As<sub>4</sub>CaRh<sub>6</sub> in P-6m2, Ge substituting for As (Ge<sub>As</sub>) (9-fold site), 1 in 12 by HSE03 -> density of electronic states g(E) within roughly 0.4 eV on either side of the Fermi level 0.369 states/eV per atom